Calculated properties

With MACE-MPA-0 (machine-learned potential), we obtain for CaFCl (space group P4/nmm) (+1.5% equibiaxial strain in (001)) an elastic strain energy of 1.951 meV/atom and a half-trace of the in-plane stress tensor (compression negative) of 1.172 GPa. With r²SCAN, we obtain for wurtzite GaSb (space group P63mc) (-1.5% uniaxial strain along [11-20], other dimensions held) an elastic strain energy of 2.484 meV/atom and a stress along the uniaxial loading direction (positive for tension) of -1.613 GPa. Calculations on α-bismuth oxide (space group P21/c) (-3% equibiaxial strain in (010)) with CHGNet 0.3.0+D3(BJ) (machine-learned potential) (remark: doubtful: it relaxed to a cell whose proportions differ from the given one's by over 8%) yield an elastic strain energy of 10.65 meV/atom and a half-trace of the in-plane stress tensor (compression negative) of -3.543 GPa. With MACE-MPA-0 (machine-learned potential), we obtain for BiRuO3 (space group R3c) (+1.6% equibiaxial strain in (0001)) an elastic strain energy of 4.387 meV/atom and a half-trace of the in-plane stress tensor (compression negative) of 3.409 GPa. Calculations on CdZnS2 (space group P3m1) (-2.4% equibiaxial strain in (0001)) with PBEsol yield an elastic strain energy of 8.983 meV/atom and a half-trace of the in-plane stress tensor (compression negative) of -2.771 GPa. With PBEsol, we obtain for InGaPSb (space group P3m1) (+1% (0001) biaxial strain, out-of-plane dimension fixed) an elastic strain energy of 2.244 meV/atom and a half-trace of the in-plane stress tensor (compression negative) of 1.383 GPa. Calculations on HfZrTi2O8 (space group Cm) ([010]–[100] shear strain: +2.25%) with PBEsol yield an elastic strain energy of 0.728 meV/atom and a tangential stress of 0.803 GPa. Calculations on a sheet of SnGeSe2 (+2% uniaxial strain along a shortest lattice vector) with PBE yield an elastic strain energy of 1.398 meV/atom and a uniaxial membrane stress (negative in compression) of 0.510 N/m.